HSE12 run on EuHBr (#129), S_{Br} defect, 1 of 8 replaced finished: theoretical maximum gap around the Fermi energy = 1.890 eV, theoretical E_gap (HOMO-LUMO) = 0.443 eV, total magnetic moment per cell = 55 μB, maximum local spin moment = 6.843 μB